Calculated properties

At the DFT-HSE06 level, C replacing O, plus added H, near the interface of an amorphous Al$_2$O$_3$ layer on amorphous InGaZn$_4$O$_7$ (1.9 Å into the amorphous InGaZn4O7 from interface 1) (remark: one site in one model; a metastable level; the glass itself may hold the carrier; the passivant doesn't stay bonded at the defect; its depth differs with its charge; this method missed its lab check) shows a (+2/+1) charge transition level above the VBM of amorphous InGaZn$_4$O$_7$ of 1.69 eV.